First-principles data

compound	symmetry	system	functional	e²qQ/h of ²⁷Al [MHz]	Voronoi spin population of the atom [electrons]
wurtzite AlN	P63mc	Al on N's site, charge +1, spin 3/2, about C3v symmetry, nucleus: Al with 4 Al at 2.37 to 2.39 Å, part of the defect and with the most spin	PBEsol on HSE06 geometries	-3.01	1.112
θ-alumina	C2/m, #12	Al vacancy paired with an O vacancy, charge +1, spin 1, on the Al site with 4 O at a mean 1.77 Å and the O site with 3 Al at a mean 1.83 Å, about C1 symmetry, nucleus: Al with 4 O at 1.76 to 1.79 Å, 6.04 Å from the atom with the most spin	r2SCAN on HSE06 geometries	-6.31	-0.003